compound & system & theory & remark & vertical transition level relative to the a-InGa3Zn2O8 valence band maximum, q = +1 → 0 [eV] & energy gained by relaxing the defect in charge state 0 from the geometry of charge state +1 [eV] & vertical transition level relative to the a-InGa3Zn2O8 valence band maximum, q = 0 → +1 [eV] & energy gained by relaxing the defect in charge state +1 from the geometry of charge state 0 [eV] & mass-weighted atomic displacement on charge capture or emission, ΔQ (+1/0) [amu^½ Å] \\
\hline
interstitial O near the a-Al2O3/a-InGa3Zn2O8 interface & host a-InGa3Zn2O8, depth from interface 2: 1.6 Å, bonded neighbors: 1 O at q = +2, 2 Ga and 1 Zn at q = -2 & HSE06 & one site in one model; this method missed its lab check; includes rebonding & 3.49 & 1.93 & 0.15 & 1.41 & 6.1 \\